Fm-3m PrN(100) on F-43m InP(100) by r2SCAN+rVV10 with HSE06 band edges (remark: 4f levels left out) => VBO (film relative to the substrate) 0.0538 eV, CBO (film relative to the substrate) -0.910 eV
cubic MgO(100)/orthorhombic InI(010) heterojunction by r2SCAN+rVV10 with HSE06 band edges => VBO (film relative to the substrate) -1.76 eV, CBO (film relative to the substrate) 3.52 eV
monoclinic HfS3(001)/cubic Cu2O(110) heterojunction by r2SCAN+rVV10 with HSE06 band edges => VBO (film relative to the substrate) -0.0932 eV, CBO (film relative to the substrate) -0.107 eV
cubic SiGe(110)/rhombohedral CuInO2(11-20) heterojunction by r2SCAN+rVV10 with HSE06 band edges => VBO (film relative to the substrate) 1.00 eV, CBO (film relative to the substrate) 0.323 eV